First-principles data

We ran PBEsol ΔSCF on r2SCAN+rVV10 geometries on a surface O atom (bonded to 2 H and Hf; donating an H bond to O; 0.1 Å below the adsorbate-free surface's top heavy atom) beside reacted SiMeCl3 (split into CH3Cl2Si (on O) and Cl (on Hf)) on amorphous HfO2 with a surface OH density of 6.7 nm⁻² (0.84 nm⁻² coverage) (remark: its lab check passed, but had no case like this; one small patch, and a learned potential made the glass; other products may be lower) and found that its core-level O 1s binding energy (from the vacuum level of the adsorbate-free surface, calibrated to one measured line) is 538.60 eV and its core-level O 1s binding-energy shift (relative to the substrate's own line) is 4.09 eV. When a Cl atom (in Cl3Nb; bonded to Nb; accepting an H bond from O; Cl-Nb 2.34 Å; one of 2 alike) of the adsorbed product of the step O-H* + O-NbCl4* → (O)2NbCl3* + HCl (earlier: NbCl5 binds at O-H and loses Cl as HCl) on amorphous SiO2 with a surface OH density of 4.1 nm⁻² (0.69 nm⁻² coverage) is calculated with HSE06 ΔSCF on r2SCAN+rVV10 geometries (remark: its lab check passed, but had no case like this; one small patch, and a learned potential made the glass; the surface is metastable, as it has a lower form; the product may have lower forms), the core-level Cl 2p3/2 binding energy (from the vacuum level of the adsorbate-free surface, calibrated to one measured line) is 205.38 eV.